Calculated properties

| formula | case | functional | remark | ω_harm (intensity-weighted mean) [cm^-1] |
|---|---|---|---|---|
| α-cristobalite SiO2(101) with a single-silanol density of 4.9 nm⁻² | band of the rock of CH3 bonded to Si (mixed with the antisymmetric Si-C stretch of CH3 bonded to Si; the 2nd highest in wavenumber of 3 such; 2 modes per cell) at the reacting site after the step Hf-O-H* + SiMe3(NMe2) → Hf-O-SiMe3* + HNMe2 (earlier: HfCl4 binds at O-H and loses Cl as HCl, then H2O replaces the grafted group's Cl with OH, releasing HCl (three times)), simulation cell of 1.6 nm² | rev-vdW-DF2 | such values missed their lab check in r2SCAN+rVV10; another conformer than in r2SCAN+rVV10; the product may have lower forms | 745 |